Simulation summary

crystal  space group  case  functional  remark  result
lacunar spinel V$_{4}$GeSe$_{8}$  -  (001) slab, 10.0-Å-thick slab  BLYP  -  calculated bandgap energy 0.0 eV
tetragonal Ir$_{3}$Hf$_{2}$Mg  P4/mmm  (101) slab, 15.0-Å-thick slab  r²SCAN  -  E$_{vac}$ − E$_{F}$ 3.6 eV
L12 Ni$_{3}$Ge  -  arsenic dopant on a germanium site, As doping level: 25%  PBEsol+DMFT  -  max. long-lived d moment (PM state) 0.074 Bohr magnetons; highest instantaneous on-site magnetic moment of the d electrons 1.004 Bohr magnetons
rhombohedral TmKS$_{2}$  R-3m  (11-20) slab, 6.0-Å-thick slab  GGA-PBEsol  -  electronic density of states near the Fermi level (within about 0.2 eV) 1.869 states/eV per atom; spin polarisation of the electronic states near the Fermi level -95.38 %; maximum atom-resolved spin moment 1.677 Bohr magnetons
MAX-phase GaV$_{2}$C  -  (10-10) slab, 10.0-Å-thick slab  HISS  -  calculated bandgap energy 0.0 eV
triclinic Ga$_{2}$NP  P1  -  r²SCAN  doubtful  directionally averaged hole effective mass (harmonic mean) 0.435 m₀
triclinic Ga$_{4}$Au$_{7}$Y$_{3}$  P-1  silicon dopant on a gallium site (5-fold site), sublattice concentration 1/8  r²SCAN  -  electronic density of states near the Fermi level (within about 0.4 eV) 0.451 states/eV per atom
orthorhombic WZrGe  Pnma  neutral interstitial helium, 24-atom host supercell  r2SCAN+rVV10  -  electronic density of states near the Fermi level (within about 0.4 eV) 0.397 states/eV per atom
tetragonal Nb$_{4}$O$_{5}$  P4$_{2}$/nmc  magnesium dopant on a niobium site, sublattice concentration 1/16  GGA-PBEsol  -  substitution energy 0.4 eV
orthorhombic InGdO$_{3}$  -  (001) slab, 8.3-Å-thick slab  HSE  -  ionisation energy 6.7 eV
CaNbB4  -  (11-20) film, about 8 Å thick  HSE  -  electronic density of states near the Fermi level (within about 0.2 eV) 0.303 states/eV per atom
Zn3SSeTe  Imm2  (100) surface, 8.1 Å film  r2SCAN+D3(BJ)  doubtful: it includes the strain energy of another functional's geometry  specific surface energy 0.5 J/m2
NiPt$_{2}$Fe  -  (100)-oriented slab, roughly 9 Å in thickness, outermost Fe sites occupied by Co  HSE  -  net spin moment 1.2 μB per atom
tetragonal Cu$_{4}$YAs$_{2}$  P4$_{2}$/mnm  -  GGA-PBEsol  -  second-order elastic constant C$_{33}$ 208.4 GPa; second-order elastic constant C$_{44}$ 47.70 GPa; ν (Hill average) 0.326; longitudinal sound velocity v$_{l}$ (polycrystalline) 4.892 km s⁻¹; transverse elastic wave velocity in the polycrystal 2.487 km s⁻¹; Debye temperature from elastic constants 336.5 K
orthorhombic ZnLiCl$_{3}$  Cmc2$_{1}$  nanosheet, layer number N = 1  vdW-DF3-opt2  -  calculated lowest direct band-gap energy E$_{dir}$ 4.576 eV
cubic Co$_{4}$RuNb  F-43m  -  PBEsol+DMFT  -  max. long-lived d moment (PM state) 0.564 Bohr magnetons; highest instantaneous on-site magnetic moment of the d electrons 1.747 Bohr magnetons
VNiSi  P3m1  Al substituting for Si (next to 4 Ni and 6 V), 1 in 12  GGA-PBEsol  -  substitution energy 0.7 eV
tetragonal Sn$_{4}$Ag  P4/nbm  (101) slab, 6.6-Å-thick slab  r²SCAN  -  nearest-neighbor distance averaged over all atoms 2.825 Å; slab thickness between the outermost nuclei 4.750 Å; min. internuclear distance 2.747 Å
Cu2ZnSnSe4  I-42m  Co substituting for Cu, 1 in 8  GGA-PBEsol  doubtful: the moment doesn't fit the electron count, so bands are partly filled on this k-mesh  M$_{tot}$ per cell 2.37 Bohr magnetons; maximum atom-resolved spin moment 1.804 Bohr magnetons
orthorhombic Zn$_{5}$RhY$_{6}$  Cmmm  (010) slab, 22.2-Å-thick slab  HSE  -  E$_{vac}$ − E$_{F}$ 3.6 eV
trigonal InPdSr  P31m  neutral missing indium atom, pure-element reservoirs, 27-atom supercell  r²SCAN  -  defect formation energy 1.4 eV
orthorhombic ordered InSe$_{0.5}$S$_{0.5}$  Imm2  -  r2SCAN+D3(BJ)  -  a-axis lattice constant 3.948 Å; unit-cell parameter b 33.40 Å; cell parameter along the c axis 6.824 Å; crystal density 5.029 g cm⁻³; nearest-neighbor distance averaged over all atoms 2.554 Å; average spacing between adjacent layers 8.350 Å
KLiCd3O4  Cm  P substituting for O (site 1 of 4), 1 in 12  HSE  -  calculated largest energy gap near the Fermi level 1.224 eV; calculated electronic gap between occupied and empty levels 1.224 eV; M$_{tot}$ per cell 1 Bohr magnetons; maximum atom-resolved spin moment 0.464 Bohr magnetons
MnFeNiGa  F-43m  (110) surface, 8.0 Å film  HSE  doubtful  E$_{vac}$ − E$_{F}$ 4.5 eV